Calculated properties

Q: What does v2-sregTM give for Ag3In (I4/mmm)?
A: The electronic density of states near the Fermi level (within about 0.2 eV) is 0.317 states/eV per atom and the Fermi velocity averaged over the Fermi surface is 11.59 10⁵ m/s.